Computed values

| Compound | Space group | System | Method | Energy of formation [eV per atom] |
|---|---|---|---|---|
| Ir₇Li₆Os₈ | R3̄m | spin-unpolarized | r2SCAN | -0.12 |
| GeSSe | I2₁2₁2₁ | - | r2SCAN | -0.34 |
| AlBP₂ | I4̄2d | - | r2SCAN | -0.44 |
| cubic double perovskite Ba₂O₆ScTa | - | - | r2SCAN | -3.50 |
| Co₄InSc | F4̄3m | - | r2SCAN | -0.18 |
| FeH₃Mg | Pm3̄m | - | r2SCAN | -0.12 |
| K₂S₄Si | P1̄ | - | r2SCAN | -1.09 |
| Ca2Mg2Cu6Zn9 | R-3m | - | r2SCAN | -0.17 |